Formula, System, Functional, Remark, a_iso(²⁷Al) [MHz], b(²⁷Al) = (A∥ − A_iso)/2 [MHz]
AlN, "B_Al-B_Al complex, charge -1, spin 1/2, about C1 symmetry, nucleus: Al with 4 N at 1.88 to 2.01 Å, 3.18 Å from the atom with the most spin", HSE06, this charge is never the stable one; the isotropic part lacks core polarization, 82.7, 3.10
alpha-Al2O3, "Mg_Al-Zr_Al complex, charge -1, spin 1/2, about C1 symmetry, nucleus: Al with 6 O at 1.80 to 2.00 Å, 3.27 Å from the atom with the most spin", r2SCAN on HSE06 geometries, the isotropic part lacks core polarization, 15.8, 0.80